Computed values

Formula; Symmetry; Case; Method; Remark; Result
tungsten carbide; P-6m2; vacancy-mediated migration of beryllium, on the W sublattice, in a pair with one W vacancy; r2SCAN meta-GGA; "not checked against measurements; may not be converged with the cell's size; the host rearranges differently round the pair and the lone vacancy"; vacancy–solute binding energy, positive for attraction 1.09 eV
Al4Sb3As; P-43m; phosphorus substituting for antimony, alloy with ordered site occupancies; r²SCAN+rVV10; -; Bader charge of the P atom in charge state 0 -2.17 e
α-quartz silica; -; tin substituting for silicon next to a copper interstitial, charge +2, spin 1/2, about C1 symmetry, nucleus: O with 2 Si at 1.68 Å and 1 Cu at 1.91 Å, 1.91 Å from the atom with the most spin; r²SCAN on HSE06 geometries; in a test radical the isotropic part was over 25% off the all-electron value; "isotropic hyperfine interaction with the oxygen-17 nucleus -31.4 MHz; anisotropic part b of the ¹⁷O hyperfine interaction (A∥ = a_iso + 2b) -11.5 MHz"
a-In–Ga–Zn–O with cation ratio In:Ga:Zn = 2:1:2; -; "O atom (of a hydroxyl; neighbours Zn at 1.92 Å (which has 4 O), In at 2.46 Å (4 O), In at 2.59 Å (6 O); H at 0.992 Å; 0.99 Å from the defect) at interstitial H (charge -1; as a hydroxyl; nearest metals Zn at 2.5 Å, In at 2.8 Å, In at 3.0 Å, In at 3.1 Å and Zn at 3.2 Å)"; r²SCAN ΔSCF; "a learned potential made the glass; metals trap two of the electrons, and in HSE06 such forms are almost never as stable as charge +1; without the cell's charged background, about 0.2 eV higher per unit of positive charge"; O 1s XPS binding energy shift vs. the mean over O atoms in the defect-free film 0.39 eV
TiN(100) (clean surface); -; "C atom (in C4H10N; bonded to 3 H and C; one of 2 alike) of the adsorbed product of the step SiH2(NEt2)2 → SiH2(NEt2)* + NEt2*, coverage 0.86 × 10¹⁴ cm⁻²"; RPBE ΔSCF on r²SCAN+rVV10 geometries; "not checked against measurements; the program warned about the relaxation's electronic state; the product may have lower forms; the hole is probably overscreened in this small cell"; core-level C 1s binding-energy shift (relative to C bonded to 3 H and C in gaseous SiH2(NEt2)2, after adding the adsorbate-free surface's work function) -1.81 eV
hydroxylated α-Al2O3(0001), with 15.3 bridging OH per nm²; -; "band of the Hf-O stretch of O bonded to C and Hf (mixed with the motion of the slab's own bonds; skeletal bend at Al bonded to six O; 2 modes per cell) at the reacting site after the step O-H* + Hf(OMe)4 → O-Hf(OMe)3* + MeOH, 1.4 nm² cell"; r²SCAN+rVV10; "such values missed their lab check in r2SCAN+rVV10; the product may have lower forms; less sure, as it couples to atoms that were held"; "harmonic vibrational frequency (intensity-weighted average) 434 cm⁻¹; ν̃_harm with H replaced by ²H 422 cm⁻¹"
wurtzite aluminum nitride; -; osmium substituting for aluminum, charge 0, spin 1/2, about Cs symmetry, nucleus: Al with 4 N at 1.88 to 1.91 Å, 3.25 Å from the atom with the most spin; r²SCAN on HSE06 geometries; -; "quadrupole coupling constant C_Q(²⁷Al) 3.18 MHz; integrated spin magnetization in the atom's Voronoi volume 0.004 electrons"
unpassivated Pd(111) surface; -; reaction AlMe3 → AlMe2* + Me* (dissociative adsorption), cell cross-section 1.05 nm² parallel to the surface; r²SCAN+rVV10; "not checked against measurements; r2SCAN+rVV10's magnetism here may be an artefact"; "pre-reaction adsorption energy, negative when bound -2.20 eV; reaction energy ΔE, separated reactants → product -2.42 eV"